Computed values

ωB97X-D3(BJ) predicts that the transition state of the gas-phase oxidative addition Pt(acac)2 + H2O → PtH(acac)2(OH) (singlet path; acac: acetylacetonate) has a magnitude of ν$_{imag}$ of 1254 cm^-1 and a net Hirshfeld charge on the first reactant moiety of 0.07 e.

CCSD(T) with measured sublimation enthalpies and rev-vdW-DF2's formation energy of the solid gives the gas-to-solid reaction forming one NiSi$_{2}$(s) from Ni(CO)$_{4}$(g) and 2/3 Si$_{3}$H$_{8}$(g), with 4 CO(g) and 8/3 H$_{2}$(g) as by-products a reaction enthalpy ΔH at T = 298 K of 0.06 eV.

r²SCAN gives an O vacancy with added NH near the interface of amorphous HfO2 on amorphous InGa3Zn2O8 (0.7 Å into the amorphous InGa3Zn2O8 from interface 1) (remark: one site in one model; shallow levels aren't counted; the passivant doesn't stay bonded at the defect; includes a wider rearrangement of the stack) a stable charge state at the a-InGa$_{3}$Zn$_{2}$O$_{8}$ VBM of 4 e and a stable charge state at the CBM of amorphous InGa$_{3}$Zn$_{2}$O$_{8}$ of 0.00 e.

B3LYP-D4/C-PCM gives the third transition state in the aqueous cleavage of the Si-Si bond of SiH(OH)-SiH2 in the ring SiH(OH)(SiH2)4 (a cluster model of amorphous silicon) by HF (3 further explicit waters, etchant at 1 mol/L, associative path; at this point: H transfer) an interatomic distance r(Si-Si) for the bond to the departing group of 4.428 angstrom and a magnitude of the imaginary frequency ν‡ of 812 cm^-1.